- Ti2NbMoSi8 in C222: PBE average distance d_avg from Nb to the 10 nearest atoms 2.695 Å